crystal & space group & method & remark & result \\
\hline
C32H34B2N4O4 & P-1 & r2SCAN & - & r2SCAN band gap without spin-orbit coupling 1.03 eV \\
TiCo2Pt & P4/mmm & r2SCAN & - & Ti-site μ_spin magnitude (incl. SOC) 0.58 μ_B; Co-site μ_spin magnitude (incl. SOC) 1.44 μ_B; total spin mag. moment incl. SO coupling 1.86 μB per formula unit \\
Ru2PtGa3 & Cmmm & r2SCAN & - & ΔHf -0.50 eV/atom \\
FeSb4 & C222_1 & r2SCAN & - & volume per atom 24.2 Å3/atom \\
SrGa2Al2 & I4/mmm & r2SCAN & - & reflectivity at 450 nm 60 %; reflectivity at 550 nm 58 %; reflectivity at 633 nm 59 %; reflectivity at 650 nm 60 % \\
YNi9Si3 & C2/m & r2SCAN & - & B0 196 GPa \\
FeRh4CuAl2 & P4/mmm & r2SCAN & - & average Bader charge of Fe 0.76 e; average Bader charge of Rh -1.23 e; average Bader charge of Cu 0.17 e; average Bader charge of Al 2.00 e \\
Sc2Au2In & P4/mbm & r2SCAN & - & shear modulus μ 46.5 GPa; elastic modulus (E) 122 GPa; Poisson's ratio (μ) 0.31; density 9.83 g/cm³; hydrostatic bulk modulus 104 GPa; universal anisotropy index A^U 0.27 \\
AgMnIn2Te4 & Fmm2 & r2SCAN+rVV10 & - & Mn-site μ_spin magnitude (incl. SOC) 4.34 μ_B; total spin mag. moment incl. SO coupling 4.86 μB per formula unit \\
SrCo2(AsO4)2 & R-3 & HSE06 & - & size of the largest magnetic moment inside any cobalt atomic sphere 2.63 μ_B \\
Ca2Ag4ZnGa3 & P-4m2 & r2SCAN & - & optical absorption per unit volume of a small spherical particle in water between 400 and 700 nm 33 μm²/μm³; optical absorption per unit volume of a small spherical particle in water between 700 and 1350 nm 3.0 μm²/μm³ \\
Fe2AlGe & Pm-3m & r2SCAN & - & net magnetization 0.21 μB per atom \\
Ti2Ni2RhIrGa2 & P-4m2 & r2SCAN & - & mean atoms-in-molecules (AIM) basin volume for Ti 9.1 Å³; mean atoms-in-molecules (AIM) basin volume for Ni 12.9 Å³; mean atoms-in-molecules (AIM) basin volume for Rh 18.5 Å³; mean atoms-in-molecules (AIM) basin volume for Ir 20.9 Å³; mean atoms-in-molecules (AIM) basin volume for Ga 12.2 Å³ \\
Y2AgAu3Ga4 & P-4m2 & r2SCAN & metallic, and in good metals electrons carry most of the heat & Pugh's ratio B/G 3.57; vl 3.88 km s⁻¹; transverse speed of sound 1.75 km s⁻¹; mean sound speed 1.98 km s⁻¹; TD 219 K; κL,min 0.57 W m-1 K-1 \\
MgTiNi2Bi2 & I-42d & r2SCAN shifted to the HSE06 gap + spin-orbit coupling & - & refractive index at 589 nm (E ⊥ c) 4.07; RI at 589 nm (along c) 4.24 \\
TaPtSi & P-62m & r2SCAN & - & number of electrons in occupied 5d states per Ta atom 4.2; tantalum 5d band centre (filled states only, Fermi level at zero) -2.99 eV; number of electrons in occupied 5d states per Pt atom 8.9; platinum 5d band centre (filled states only, Fermi level at zero) -4.97 eV; number of electrons in occupied 3p states per Si atom 3.0; silicon 3p band centre (filled states only, Fermi level at zero) -4.89 eV \\